Simulation summary

We ran r2SCAN+rVV10 on WOI3 (P42/mnm) and found that its theoretical min. direct gap is 0.57 eV. We ran DD-RSH-CAM with spin-orbit coupling on SnHgCs2Te4 (I-42m, #121) and found that its theoretical electronic band gap is 1.43 eV.